DFT results

| Crystal | Symmetry | System | Functional | Result |
|---|---|---|---|---|
| trigonal Pt5Se6Te4 | P-3m1 | - | rVV10 | volume 23.5 Å3/atom |
| LaInS2 | R-3m | at 0.5 GPa | r2SCANh | calculated band gap E_g 2.26 eV |